Calculated properties

Pb3Fe2F12 (P-1, No. 2) | HSE06 | largest magnitude of the magnetisation integrated over one Fe-centred atomic sphere 4.10 μB | largest magnitude of the magnetisation integrated over one F-centred atomic sphere 0.11 μB
KCo3Fe(PO4)3 (Pnnm, No. 58) | HSE06 | largest magnitude of the magnetisation integrated over one Fe-centred atomic sphere 3.44 μB | largest magnitude of the magnetisation integrated over one Co-centred atomic sphere 2.63 μB
C8H23Cl2N3V (Cc, No. 9) | HSE06 | largest magnitude of the magnetisation integrated over one V-centred atomic sphere 0.79 μB | largest magnitude of the magnetisation integrated over one N-centred atomic sphere 0.14 μB
YW2MoO8 (P2/c) | HSE06 | largest magnitude of the magnetisation integrated over one Mo-centred atomic sphere 1.66 μB | largest magnitude of the magnetisation integrated over one W-centred atomic sphere 0.39 μB
Mn3O2(BO3) (Pbam, No. 55) | HSE06 | largest magnitude of the magnetisation integrated over one Mn-centred atomic sphere 4.22 μB
K2MgV3F12 (C2/m, No. 12) | HSE06 | largest magnitude of the magnetisation integrated over one V-centred atomic sphere 1.90 μB
TlGa2Cl8 (C2/m) | HSE06 | largest magnitude of the magnetisation integrated over one Tl-centred atomic sphere 0.29 μB
Mn3OF5 (P1, No. 1) | HSE06 | largest magnitude of the magnetisation integrated over one Mn-centred atomic sphere 4.23 μB
K3TlMn2Br8 (P-3m1, No. 164) | HSE06 | largest magnitude of the magnetisation integrated over one Mn-centred atomic sphere 4.36 μB
(H3O)Fe(AsF6)2F (Pnma, No. 62) | HSE06 | largest magnitude of the magnetisation integrated over one Fe-centred atomic sphere 3.37 μB
strontium molybdate(IV) (P-1, No. 2) | HSE06 | largest magnitude of the magnetisation integrated over one Mo-centred atomic sphere 0.97 μB
Ni3Co2Te8 (C2/m, No. 12) | HSE06 | largest magnitude of the magnetisation integrated over one Ni-centred atomic sphere 0.93 μB | largest magnitude of the magnetisation integrated over one Co-centred atomic sphere 0.90 μB | largest magnitude of the magnetisation integrated over one Te-centred atomic sphere 0.13 μB
UV3O10 (P-1) | HSE06 | largest magnitude of the magnetisation integrated over one V-centred atomic sphere 0.72 μB
TlCuScF6 (C2, No. 5) | HSE06 | largest magnitude of the magnetisation integrated over one Cu-centred atomic sphere 0.83 μB
Li4NiNbO6 (C2, No. 5) | HSE06 | largest magnitude of the magnetisation integrated over one Ni-centred atomic sphere 0.89 μB
Nb7S12 (C2/m, No. 12) | HSE06 | largest magnitude of the magnetisation integrated over one Nb-centred atomic sphere 0.82 μB
ordered ScI0.5Br1.5 (C2/m, No. 12) | HSE06 | largest magnitude of the magnetisation integrated over one Sc-centred atomic sphere 0.57 μB
copper(II) nitrate (Pmn2_1, No. 31) | HSE06 | largest magnitude of the magnetisation integrated over one Cu-centred atomic sphere 0.76 μB
Cr(PO4)(OH) (P-1, No. 2) | HSE06 | largest magnitude of the magnetisation integrated over one Cr-centred atomic sphere 1.74 μB
Rb2LaMg3F12 (R-3m, No. 166) | HSE06 | largest magnitude of the magnetisation integrated over one F-centred atomic sphere 0.15 μB
RbAgCuBr6 (Cm, No. 8) | HSE06 | largest magnitude of the magnetisation integrated over one Cu-centred atomic sphere 0.52 μB
TiNbO4 (P2_1/c, No. 14) | HSE06 | largest magnitude of the magnetisation integrated over one Ti-centred atomic sphere 0.67 μB
Ca2Cu3O4Br2 (I4/mmm, No. 139) | HSE06 | largest magnitude of the magnetisation integrated over one Cu-centred atomic sphere 0.72 μB
AgBiF5 (C2/c) | HSE06 | largest magnitude of the magnetisation integrated over one Ag-centred atomic sphere 0.57 μB